Computed values

With r2SCAN+U, we obtain for NiIn3O6 [P-31m] a formation enthalpy of -1.55 eV per atom.
With DFT-r2SCAN, we obtain for BaHf5Sn3 [Pmmn] a formation enthalpy of -0.38 eV per atom.
Calculations on Rh4O3 [P321] with DFT-r2SCAN yield a formation enthalpy of -0.54 eV per atom.
With r2SCAN+rVV10, we obtain for PbO2 [Fm-3m] a formation enthalpy of -0.93 eV per atom. In the lab, PbO2 (plattnerite, P42/mnm) shows a formation enthalpy of -277.4 kJ/mol (298.15 K).
With r2SCAN+rVV10, we obtain for Y4FeAs4O [P-4m2] a formation enthalpy of -1.75 eV per atom.
With DFT-r2SCAN, we obtain for Ra4Bi2O9 [P-1] a formation enthalpy of -2.05 eV per atom.
With r2SCAN+rVV10, we obtain for TaVSbTe6 [P3] a formation enthalpy of -0.30 eV per atom.
With DFT-r2SCAN, we obtain for Mg2IrO4 [C2/m] a formation enthalpy of -1.99 eV per atom.
Calculations on LaSc3O6 [P2_1/c] with DFT-r2SCAN yield a formation enthalpy of -3.80 eV per atom.
Calculations on Cs3PrN2 [C2/m] with DFT-r2SCAN yield a formation enthalpy of -0.44 eV per atom.
Calculations on Si3ON3Cl [P2_1/c] (no spin) with r2SCAN+rVV10 yield a formation enthalpy of -1.63 eV per atom.
Calculations on LaCu2Au4 [Cmcm] with DFT-r2SCAN yield a formation enthalpy of -0.45 eV per atom.